Computed values

[r²SCAN] F6 Pd1 Sn1 (R-3, #148): density = 4.99 g/cm³, energy above competing phases = -58 meV/atom, cohesive energy = 3.81 eV/atom
[r2SCAN+U] hexagonal delafossite AgFeO₂: density = 6.51 g/cm³, energy above competing phases = -30 meV/atom [measured: AgFeO2 (delafossite, R-3m): density 6.39 g/cm³ (single crystal, Berman balance in toluene)]
[r²SCAN] Cu1 Er2 Ga1 (P4/mmm, #123): density = 9.31 g/cm³, energy above competing phases = 41 meV/atom, states at Fermi level = 0.54 per eV per atom
[r²SCAN] In1 Pt2 Y1 (P6₃/mmc, #194): density = 12.21 g/cm³, energy above competing phases = -27 meV/atom, cohesive energy = 5.53 eV/atom, states at Fermi level = 0.57 per eV per atom
[r2SCAN+rVV10] As1 Ge1 Rh1 (P2₁/c, #14): density = 8.28 g/cm³, energy above competing phases = 34 meV/atom, cohesive energy = 4.76 eV/atom, states at Fermi level = 0.25 per eV per atom
[r²SCAN] La3 Sr1 Te4 (Cmmm, #65): density = 6.04 g/cm³, energy above competing phases = 26 meV/atom, states at Fermi level = 0.56 per eV per atom
[r2SCAN+rVV10] Gd1 I6 K2 Tl1 (R3, #146): density = 4.36 g/cm³, energy above competing phases = 44 meV/atom, cohesive energy = 3.15 eV/atom
[r²SCAN] Hf4N3 (R3m): density = 13.57 g/cm³, energy above competing phases = 53 meV/atom, cohesive energy = 7.39 eV/atom, states at Fermi level = 0.38 per eV per atom